Computed values

tetragonal GeBiSbSe4 in I-4m2
functional: MACE-MPA-0 (machine-learned potential)
lowest optical-branch frequency at the BZ center (negative for an imaginary mode): -112.3 1/cm

cubic perovskite SrTiO3
functional: PBE+D2
lowest optical-branch frequency at the BZ center (negative for an imaginary mode): -115.1 1/cm
mean electronic dielectric constant ε∞: 6.266
n∞ (orientational average): 2.503
signed birefringence (nε − nω): 0.000
experiment: electronic permittivity 6.1 (refractive index squared), refractive index 2.41 (visible light); SrTiO3 (phase not stated): size of the birefringence 0.0024 (single crystal, fully 18O-substituted, approximate low-temperature maximum, under 1.40 kV/cm along [110], rotating analyzer)